Computed values

| crystal | space group | functional | average distance from Sc to its 8 nearest neighbors [Å] | average distance from Zr to its 8 nearest neighbors [Å] |
|---|---|---|---|---|
| Zr3ScFeCo3 | C2/c | r2SCAN | 2.768 | 2.756 |